Calculated properties

crystal	symmetry	case	method	result
KSO₄	P-1	neutral O vacancy defect (site 1 of 4), 24-atom host supercell	HSE06	calculated largest gap near EF 5.887 eV; calculated highest occupied to lowest unoccupied eigenvalue gap 5.887 eV
NbPd2Al3	P4/mmm	(101) surface, 11.3 Å film	r2SCAN	vacuum work function 4.46 eV
ordered TaW₀.₅Mo₂.₅N₄	P3m1	vanadium-for-Mo substitution (site 4 of 5), 20% V-doped	r2SCAN	unit-cell parameter a 2.844 Å; cell length c 22.85 Å; average distance from the dopant site to its 6 nearest neighbors 2.085 Å; lattice volume change on a per-atom basis -1.751 %
dizirconium silicide	I4/mcm	Ag-for-Si substitution, on 1 of 8 sublattice sites	r2SCAN	unit-cell parameter a 6.634 Å; cell length c 5.359 Å; average distance from the dopant site to its 10 nearest neighbors 2.858 Å; lattice volume change on a per-atom basis 1.313 %